Simulation summary

## ZrBaGe2O7 (space group C2)
DFT-r2SCAN results
highest electromechanical coupling k² in the thickness-shear mode: 4.6 %
maximum e31,f of a clamped film: 0.81 C/m²
maximum harvesting FOM (e31,f)²/(ε_0ε_r): 4.3 GPa